Calculated properties

amorphous SiO2 with 4.1 OH per 100 Å² of surface, reaction O-H* + Ru(EtCp)2 → O-Ru(EtCp)* + EtCpH (Ru(EtCp)2 = bis(ethylcyclopentadienyl)ruthenium) at a full inhibitor layer of bis(dimethylamino)dimethylsilane (bound by SiMe2(NMe2)2 + H* → SiC4H12N* + C2H7N; 2.1 per nm²), 1.45 nm² cell; r²SCAN+rVV10 (remark: not checked against measurements; one patch of a glass that a learned potential made; the slab has a lower form); transition-state energy relative to the separated reactants 2.27 eV; surface reaction barrier starting from the adsorbed state 3.06 eV; reaction energy to the adsorbed products, relative to the separated reactants 1.63 eV; overall reaction energy, separated reactants to separated products 2.26 eV